First-principles data

| crystal | symmetry | theory | result |
|---|---|---|---|
| Pt9ZnSb2 | P4/mmm | r2SCAN | shortest Pt–Pt distance 2.77 Å; d_NN(Pt–Sb) 2.77 Å; d_NN(Pt–Zn) 2.77 Å |
| SmRu4B4 | I41/acd | r2SCAN | shortest B–B distance 1.81 Å; d_NN(Ru–B) 2.13 Å; d_NN(Sm–Ru) 2.93 Å |
| tetragonal Zr₄TaIn₃ | I4/mmm | r2SCAN | d_NN(Zr–In) 3.00 Å; d_NN(Zr–Ta) 3.00 Å |
| rhombohedral BaNiH₆ | R3̄m | r2SCAN | d_NN(Ni–H) 1.49 Å; d_NN(Ba–H) 2.77 Å |
| monoclinic Fe₃Pu(BO₃)₄ | C2 | r2SCAN+U | d_NN(B–O) 1.36 Å; d_NN(Fe–O) 1.96 Å; d_NN(Pu–O) 2.38 Å |
| tetragonal LaScPt₂Zn | I4̄m2 | r2SCAN | d_NN(Pt–Zn) 2.68 Å; d_NN(Sc–Pt) 2.68 Å; d_NN(La–Pt) 3.21 Å |
| Nb5Fe | Cmmm | r2SCAN | d_NN(Nb–Fe) 2.71 Å; shortest Nb–Nb distance 2.75 Å |
| orthorhombic Pd₅PtSb₂ | Pbam | r2SCAN | shortest Pd–Pd distance 2.83 Å; d_NN(Pt–Sb) 2.83 Å |
| trigonal TlSrCrCl₆ | P3̄1c | r2SCAN+U+rVV10 | d_NN(Cr–Cl) 2.37 Å; d_NN(Sr–Cl) 2.89 Å; d_NN(Tl–Cl) 3.13 Å |
| tetragonal Ti₃Ag | P4/nmm | r2SCAN | shortest Ti–Ti distance 2.84 Å; shortest Ag–Ag distance 2.89 Å |
| monoclinic Sr₂Au₇In₂ | C2/m | r2SCAN | d_NN(Au–In) 2.74 Å; shortest Au–Au distance 2.78 Å; d_NN(Sr–Au) 3.16 Å |
| rhombohedral Cs₃Na₃MgI₈ | R3̄m | r2SCAN+rVV10 | d_NN(Mg–I) 2.99 Å; d_NN(Na–I) 3.20 Å; d_NN(Cs–I) 3.76 Å |